Computed values

Within HSE06, CsBiSeS (space group R3m) is found to have a calculated Eg^dir of 2.14 eV, a calculated E_gap with SO coupling of 1.26 eV and a calculated direct band gap with SOC of 1.60 eV.
Within HSE06, C8H10O4 (space group P2_1/c) is found to have a calculated Eg^dir of 2.87 eV and a calculated E_gap with SO coupling of 2.87 eV.